Computed values

Tl2ReCl6 [Fm-3m]; GGA-PBEsol (remark: not the ground state); largest atomic spin magnetic moment 1.874 μ_B
ordered In1.5Ga1.5S4 [Imm2], V_In^{0} defect (6-fold site), 28-atom cell, from the pure elements; DFT-LDA; formation energy E_f 0.68 eV
Fe4PtPd2Ni3 [P4mm], Co_Fe defect (site 4 of 4), 25% Co; DFT-LDA; DOS within ~0.4 eV of E_F 1.005 states/eV per atom; spin polarisation near the Fermi level -49.02 %; total spin moment per cell 12.7 μ_B; largest atomic spin magnetic moment 2.741 μ_B
ordered GeSe0.25Te0.75 [P2/c], (110) surface, 10.4 Å film; HSE (remark: doubtful: the cells may differ in a second way, such as a distortion that only some of them made, so their differences needn't come from the stated change); ionization potential 4.73 eV